Calculated properties

Within r²SCAN, an oxygen substitutional on nitrogen (next to 1 In, 3 Sc and 2 Y) in monoclinic YSc₂InN₄ (No. 10) (25% O) is found to have a unit-cell edge length a of 5.701 angstrom, a cell length b of 3.262 angstrom, a length of lattice vector c of 5.764 angstrom, a mean dopant-site bond length (CN = 6) of 2.362 angstrom and a volume change per atom of -0.655 %.